Compound & Symmetry & Case & Method & Result \\
\hline
RaPbTeO$_{6}$ & P312, No. 149 & - & PBEsol & lowest optical phonon frequency at Γ (imaginary shown as negative) 73.56 cm-1; average ε$_{∞}$ 3.950; static refractive index n(0) averaged over directions 1.987; n$_{e}$ − n$_{o}$ -0.248 \\
La2RuRhGe2 & P-4m2 & - & PBEsol & lowest optical phonon frequency at Γ (imaginary shown as negative) 91.23 cm-1; ρ$_{ph}$(300 K) in the ab plane 67.72 micro-ohm cm; phonon contribution to the c-axis resistivity at 300 K 44.13 micro-ohm cm; electron-phonon coupling strength λ 0.436; electron mean free path at 300 K 4.993 nm \\
CdHg$_{3}$ZnS$_{5}$ & R3m, No. 160 & - & BEEF-vdW & lowest optical phonon frequency at Γ (imaginary shown as negative) 16.79 cm-1 \\
Sr2CN2ClBr & Cm & - & r2SCAN & lowest optical phonon frequency at Γ (imaginary shown as negative) 81.03 cm-1 \\
Ti$_{4}$N$_{3}$ & Cmmm, No. 65 & -2.25% uniaxial strain along [010], other dimensions held & MACE-MPA-0 (machine-learned potential) & lowest optical phonon frequency at Γ (imaginary shown as negative) 198.9 cm-1 \\
Ag2ScBO4 & I-4 & - & PBEsol & lowest optical phonon frequency at Γ (imaginary shown as negative) 58.34 cm-1; average ε$_{∞}$ 5.234; static refractive index n(0) averaged over directions 2.288 \\
In$_{2}$Al$_{3}$P$_{4}$As & R3m, No. 160 & - & r2SCAN & lowest optical phonon frequency at Γ (imaginary shown as negative) 42.81 cm-1 \\
Rh$_{2}$CuGe & Fm-3m, No. 225 & - & PET-OMat-S (machine-learned potential) & lowest optical phonon frequency at Γ (imaginary shown as negative) 164.6 cm-1 \\
ordered Ga$_{0.8}$Al$_{0.2}$N & I-4m2, No. 119 & on the lattice of In4AlN5 & PBEsol & lowest optical phonon frequency at Γ (imaginary shown as negative) 98.13 cm-1 \\
Cd$_{3}$PClI$_{2}$ & Pm, No. 6 & - & PBEsol & lowest optical phonon frequency at Γ (imaginary shown as negative) 23.62 cm-1 \\
rhombohedral LaGaO$_{3}$ & R-3c, No. 167 & at 15 GPa & PBEsol & lowest optical phonon frequency at Γ (imaginary shown as negative) 24.30 cm-1 \\
GaAl$_{6}$As$_{5}$Bi$_{2}$ & R3m, No. 160 & - & r2SCAN & lowest optical phonon frequency at Γ (imaginary shown as negative) 27.45 cm-1; κ$_{l}$,avg (300 K) 17.89 W/(m K); κ$_{ph}$(300 K) perpendicular to the c axis 23.43 W/(m K); lattice thermal conductivity κ$_{L}$ along c at 300 K 6.811 W/(m K); average κ$_{L}$ at 300 K (isotopically pure) 17.95 W/(m K) \\